Simulation summary

DFT (r2SCAN) predicts that TiTaSnSe6 in P3m1 has a DOS near EF (about ±0.2 eV) of 0.329 states/eV per atom. N12 gives tetragonal Ca8Zn3Ag intermetallic in #89 a volume per atom of 30.3 Å³ per atom. HISS+SOC predicts that orthorhombic CaB2Te4 in #66 has a calculated electronic band gap of 0.91 eV. rev-vdW-DF2+U gives monoclinic ZnMgHgS2Se in #6 (remark: doubtful: it includes the strain energy of another functional's geometry) an enthalpy of mixing ΔH_mix from the R3m end members HgZn2S2Se and HgMg2S2Se of 5.265 meV/atom. vdW-DF2 gives rhombohedral ordered AlP0.5Sb0.5 in #160 (under uniaxial strain of +2.25% in the [0001] direction) (remark: doubtful: the gap is so narrow that the bands may be crossed or inverted) a calculated electronic band gap of 0.12 eV. CAM-B3LYP gives trigonal silver fulminate (AgNCO) in R-3 a calculated electronic band gap of 7.27 eV. DFT (LDA) gives WPtCu in P4/nmm (remark: doubtful: it includes the strain energy of another functional's geometry) a ΔHf of -0.16 eV atom⁻¹. r²SCAN+SOC gives tetragonal Ni2PtMn intermetallic in #123 a calculated electronic band gap of 0.00 eV.